First-principles data

BiMn<sub>2</sub>VO<sub>7</sub> (Cm), +2% equibiaxial strain in (001), other strain components zero by PBE+U → magnetic moment per atom 0.73 Bohr magnetons per atom
NaCrP2S7 (C2), -1.2% biaxial strain in the (001) plane by PBE → magnetic moment per atom 0.27 Bohr magnetons per atom